trigonal Pt2Ti2VS10 (P-3m1), lattice fixed to that of VSn2Pt2S10 / r2SCAN+D3(BJ) / mean nearest-neighbor separation: 2.424 Å / average distance from the Ti site to its 6 nearest neighbors: 2.455 Å
Ru3Ag2Cu2 (I4mm) / SevenNet-0 (machine-learned potential) (remark: without LO-TO splitting) / top zone-centre optical mode: 294 cm-1
cubic Zn3BeSe4 (P-43m), ε_[001] = -3%, uniaxial / DD-r2SCANH / calculated electronic band gap: 3.32 eV
Ga2S3 (I41md), -1% uniaxial strain along [001] / HSE06 / mean transverse strain ε_trans: 0.209 %